Ta₃BiN₄O₄ (Cm) was studied in LDA+U (remark: doubtful), where its hole effective mass m_h* harmonically averaged over directions equals 1.083 m_0.
Si2GeO6 (C222) (-3% biaxial strain in the (100) plane) was studied in DFT-PBEsol, where its length of lattice vector a equals 5.329 Å, its b equals 8.811 Å, its c equals 5.524 Å, its ρ_calc equals 2.878 g/cm^3, its average nearest-neighbor distance ⟨d_NN⟩ equals 1.633 Å and its strain along the (100) plane normal equals 3.035 %.